Calculated properties

Task: estimate the r2SCAN result for Ca8RhZn2 (space group No. 12).
Answer: incompressibility 26 GPa